Simulation summary

formula & space group & system & theory & remark & A$_{iso}$(¹⁷⁷Hf) [MHz] & axial part (A∥ − A$_{iso}$)/2 of the ¹⁷⁷Hf hyperfine tensor [MHz] \\
\hline
monoclinic HfO$_2$ & P2$_1$/c & Ta–Ca complex (Ta$_\text{Hf}$–Ca$_\text{Hf}$), charge 0, spin 1/2, about C1 symmetry, nucleus: Hf with 7 O at 2.04 to 2.26 Å, 3.98 Å from the atom with the most spin & r2SCAN on HSE06 geometries & this charge is never the stable one; the isotropic part lacks core polarization & 5.04 & 3.39 \\